Calculated properties

Q: What does PBEsol give for AgSO4 [P-1] (-1.5% biaxial strain in the (010) plane)?
A: The lowest optical phonon at the zone centre (negative if imaginary) is 66.88 cm⁻¹.

Task: estimate the PET-OMAD-S (machine-learned potential) result for tetragonal WAgGa2 [P4/mmm].
Answer: lowest optical phonon at the zone centre (negative if imaginary) -27.51 cm⁻¹

Task: estimate the HSE06 result for In4NPAs2 [P3m1].
Answer: lowest optical phonon at the zone centre (negative if imaginary) 36.43 cm⁻¹

Q: What does PBEsol give for NaLaAuBi [F-43m]?
A: The lowest optical phonon at the zone centre (negative if imaginary) is 47.82 cm⁻¹.

Q: What does PBEsol give for cubic Ti6PdSn [Pm-3]?
A: The lowest optical phonon at the zone centre (negative if imaginary) is 120.1 cm⁻¹, the electron-phonon coupling constant λ is 0.533 and the electrons' mean free path at 300 K is 2.020 nm.

Task: estimate the r2SCAN result for galena (PbS) [Fm-3m] (+1% uniaxial strain along [110]).
Answer: lowest optical phonon at the zone centre (negative if imaginary) 18.41 cm⁻¹

Task: estimate the PBEsol result for rutile HfO2 [P42/mnm] (-1% biaxial strain in the (001) plane).
Answer: lowest optical phonon at the zone centre (negative if imaginary) 95.27 cm⁻¹, mean lattice thermal conductivity at 300 K 23.28 W/(m K), lattice thermal conductivity across the c axis at 300 K 20.25 W/(m K), lattice thermal conductivity along the c axis at 300 K 29.35 W/(m K) and mean lattice thermal conductivity at 300 K with a single isotope of each element 23.39 W/(m K)
As measured, unstrained HfO2 (phase not stated) has a thermal conductivity of 1.14 W/(m K) (298 to 698 K) and a thermal conductivity of 1.1 W/(m K) (298 K).

Task: estimate the PBEsol result for cubic Ra2YMoO6 [Fm-3m].
Answer: lowest optical phonon at the zone centre (negative if imaginary) 85.19 cm⁻¹

Task: estimate the PET-OMat-S (machine-learned potential) result for orthorhombic BaCd2S3 [Immm].
Answer: lowest optical phonon at the zone centre (negative if imaginary) -138.7 cm⁻¹

Task: estimate the EAM (force field) result for tetragonal NiCu4 [I4/m] ((001) biaxial strain, ε = +2.4%).
Answer: lowest optical phonon at the zone centre (negative if imaginary) 146.2 cm⁻¹

Q: What does PBEsol give for monoclinic Si [P2_1/m]?
A: The lowest optical phonon at the zone centre (negative if imaginary) is 62.96 cm⁻¹.

Task: estimate the HSE06 result for rhombohedral SrVF6 [R-3m] ((11-20) biaxial strain, ε = +1%).
Answer: lowest optical phonon at the zone centre (negative if imaginary) 19.53 cm⁻¹